DFT results

| compound | space group | case | method | remark | substitution energy [eV] |
|---|---|---|---|---|---|
| c-elemental silicon | - | Bi_Si defect, 1/54 substitution | r²SCAN | - | 1.8 |
| lithium iron phosphide LiFeP | P4/nmm | Cl_P defect, 1/8 substitution | PET-OMat-S (machine-learned potential) | - | 1.6 |
| cesium hexachlororhenate(IV) (Cs₂ReCl₆) | Fm-3m | Se_Cl defect, 1/24 substitution | LDA | doubtful: it includes the strain energy of another functional's geometry | 2.1 |
| K2TaSbO6 | Fm-3m | Cl substituting for O, 1 in 24 | GGA-PBEsol | - | 4.7 |